DFT results

Q: What does r2SCAN give for Ti3In (space group I4/mmm) (+2% uniaxial strain along [001])?
A: The mean strain normal to the load axis is -0.565 %.

Q: What does HSE06 give for 4H-ZnS (space group P63mc) (-0.5% uniaxial strain along [0001])?
A: The mean strain normal to the load axis is 0.321 %.

Q: What does r2SCAN give for tetragonal CoNi5 (space group P4/mmm, No. 123) (+0.8% axial strain in the [110] direction)?
A: The mean strain normal to the load axis is -0.297 %.

Task: estimate the r2SCAN result for rhombohedral Cd4S2SeTe (space group R3m, No. 160) (-0.75% axial strain in the [1-100] direction).
Answer: mean strain normal to the load axis 0.261 %

Task: estimate the r2SCAN result for AlC2Ta3 MAX phase (+0.5% axial strain in the [0001] direction).
Answer: mean strain normal to the load axis -0.114 %

Task: estimate the r2SCAN result for Mo2Ag2Cu (space group I4mm) (+1.6% uniaxial strain along [001]).
Answer: mean strain normal to the load axis -0.519 %

Task: estimate the r2SCAN result for tetragonal GeIr6Si (space group I-42m, No. 121) (+2.25% axial strain in the [001] direction).
Answer: mean strain normal to the load axis -0.693 %

Q: What does r2SCAN give for delafossite CoO2Pd (space group R-3m, No. 166) (+0.5% axial strain in the [0001] direction)?
A: The mean strain normal to the load axis is -0.142 %.

Q: What does r2SCAN give for Mg2CoSn (space group P63/mmc) (-2% uniaxial strain along [11-20])?
A: The mean strain normal to the load axis is 0.660 %.

Q: What does r²SCAN+D3(BJ) give for 3R-MoS2 (space group R3m) (+3% uniaxial strain along [0001])?
A: The mean strain normal to the load axis is -0.108 %.

Task: estimate the HSE06 result for chalcopyrite CuGaTe2 (+3% axial strain in the [110] direction).
Answer: mean strain normal to the load axis -0.792 %

Task: estimate the HSE06 result for tetragonal BaCa2OP2Sr (space group I4mm, No. 107) (-1% axial strain in the [001] direction).
Answer: mean strain normal to the load axis 0.180 %

Q: What does PBEsol give for alpha-Ti (space group P63/mmc, No. 194) (-1% axial strain in the [0001] direction)?
A: The mean strain normal to the load axis is 0.312 %.

Task: estimate the r2SCAN result for trigonal AlN2Y (space group P3m1, No. 156) (-3% axial strain in the [1-100] direction).
Answer: mean strain normal to the load axis 0.959 %

Q: What does r2SCAN give for rhombohedral Al3CuNbTa (space group R3m, No. 160) (+1% axial strain in the [1-100] direction)?
A: The mean strain normal to the load axis is -0.175 %.

Q: What does r2SCAN give for tetragonal Cu2GeMgSe4 (space group I-42m, No. 121) (+1.5% axial strain in the [001] direction)?
A: The mean strain normal to the load axis is -0.549 %.

Q: What does PBEsol give for PdFeOTe (space group P4/nmm) (-1% uniaxial strain along [110])?
A: The mean strain normal to the load axis is 0.296 %.

Task: estimate the r2SCAN result for trigonal Ge9Si7 (space group P3m1, No. 156) (+0.8% axial strain in the [0001] direction).
Answer: mean strain normal to the load axis -0.091 %

Task: estimate the r2SCAN result for Zn4SSe2Te (space group I-42m) (-1% uniaxial strain along [001]).
Answer: mean strain normal to the load axis 0.371 %

Q: What does r2SCAN give for tetragonal GaLi2Te4Tl (space group I-4, No. 82) (+2% axial strain in the [001] direction)?
A: The mean strain normal to the load axis is -0.803 %.

Q: What does HSE06 give for wurtzite CdTe (-1% axial strain in the [0001] direction)?
A: The mean strain normal to the load axis is 0.281 %.

Q: What does r2SCAN give for tetragonal C4GeSi4Sn (space group I-4, No. 82) (-0.75% axial strain in the [001] direction)?
A: The mean strain normal to the load axis is 0.205 %.

Task: estimate the HSE06 result for CdZn2STe2 (space group I-4m2) (+3% uniaxial strain along [001]).
Answer: mean strain normal to the load axis -1.084 %

Q: What does PBEsol give for rhombohedral F6ZnZr (space group R-3, No. 148) (+0.8% axial strain in the [0001] direction)?
A: The mean strain normal to the load axis is -0.314 %.

Q: What does r2SCAN give for hexagonal CuNi2Ru (space group P-6m2, No. 187) (-2.25% axial strain in the [1-100] direction)?
A: The mean strain normal to the load axis is 0.765 %.

Task: estimate the HSE06 result for hexagonal O2Si (space group P6322, No. 182) (+2.4% axial strain in the [0001] direction).
Answer: mean strain normal to the load axis -0.897 %

Task: estimate the r²SCAN+D3(BJ) result for tetragonal Au2BrI (space group P-421m, No. 113) (-0.5% axial strain in the [110] direction).
Answer: mean strain normal to the load axis 0.172 %

Q: What does r2SCAN give for tetragonal GeMoN4Na2 (space group I-4, No. 82) (-0.8% axial strain in the [001] direction)?
A: The mean strain normal to the load axis is 0.282 %.

Q: What does HSE06 give for tetragonal K2Se4TlV (space group I-42m, No. 121) (+2% axial strain in the [001] direction)?
A: The mean strain normal to the load axis is -0.278 %.

Task: estimate the r2SCAN result for Hg3Zn2Te5 (space group I-4m2) (+2.4% uniaxial strain along [001]).
Answer: mean strain normal to the load axis -0.914 %

Q: What does HSE06 give for Na3Ag3Sb2 (space group R-3m) (-1% uniaxial strain along [0001])?
A: The mean strain normal to the load axis is 0.222 %.

Q: What does r2SCAN give for Cu2Sb-type MnAlGe (space group P4/nmm) (-2% uniaxial strain along [001])?
A: The mean strain normal to the load axis is 0.524 %.